## La4SiTe2Se in #10
r²SCAN+rVV10 results
plasma frequency: 3.12 eV
√⟨v_F²⟩: 5.19 ×10⁵ m/s
bulk resistivity × electron mean free path: 27.5 ×10⁻¹⁶ Ω m²
smallest principal plasma frequency: 2.74 eV
maximum Drude plasma frequency: 3.43 eV
product of resistivity and electron mean free path along the most favourable axis: 23.3 ×10⁻¹⁶ Ω m²

## MnPd3Sb in #123
r²SCAN results
plasma frequency: 3.55 eV
√⟨v_F²⟩: 3.45 ×10⁵ m/s
bulk resistivity × electron mean free path: 16.8 ×10⁻¹⁶ Ω m²
smallest principal plasma frequency: 3.30 eV
maximum Drude plasma frequency: 3.99 eV
product of resistivity and electron mean free path along the most favourable axis: 14.1 ×10⁻¹⁶ Ω m²